Calculated properties

1. otherwise clean GaAs(110), strained by −1.5% in its plane, reaction H* + H* → H2(g) (recombinative desorption) at two bonded surface atoms (Ga-H and As-H), 1.31 nm² cell: r2SCAN+rVV10 H-H distance at the transition state (a bond that the reaction forms) 1.18 Å, Ga-H distance at the transition state (a bond that the reaction breaks) 1.67 Å, As-H distance at the transition state (a bond that the reaction breaks) 1.81 Å, lower bound on the transition state's imaginary frequency 1096 cm-1
2. H-covered Si0.25Ge0.75(001)-2×1, strained to the lattice of Si (−3.0%), reaction H* + H* → H2(g) (recombinative desorption) at neighbouring atoms of two dimers in one row (Si-H and Si-H), calculated in a cell of 2.36 square nanometers: r2SCAN+rVV10 (remark: one random arrangement of the alloy) H-H distance at the transition state (a bond that the reaction forms) 0.78 Å, Si-H distance at the transition state (a bond that the reaction breaks, shorter of two) 2.40 Å, Si-H distance at the transition state (a bond that the reaction breaks, longer of two) 2.41 Å
3. Ge(110) surface with its remaining dangling bonds terminated by H, reaction AsH2* + H* → AsH* + H2(g) (elimination from an adsorbed fragment; the group's H leaves with the other site's H) at two bonded surface atoms (Ge-AsH2 and Ge-H), cell cross-section 1.36 nm² parallel to the surface: r2SCAN+rVV10 H-H distance at the transition state (a bond that the reaction forms) 0.78 Å, As-H distance at the transition state (a bond that the reaction breaks) 2.41 Å, Ge-H distance at the transition state (a bond that the reaction breaks) 2.36 Å, lower bound on the transition state's imaginary frequency 263 cm-1
4. bare Cu(110), reaction H2 → H* + H* (dissociative adsorption), 1.08 nm² cell: r2SCAN+rVV10 H-H distance at the transition state (a bond that the reaction breaks) 1.34 Å, lower bound on the transition state's imaginary frequency 1124 cm-1